potassium thorium oxide (K4ThO4) [C2/m], neutral antisite Th on the K sublattice (4-fold site), cell size N_atoms = 27 by PBEsol (remark: doubtful: the cell isn't fully relaxed) -> net μ_spin per cell 1 μ_B, largest local spin magnetic moment μ_spin 0.018 μ_B
MoZnInF6 [P312], neutral Mo interstitial, 27-atom cell by PBEsol -> net μ_spin per cell 13 μ_B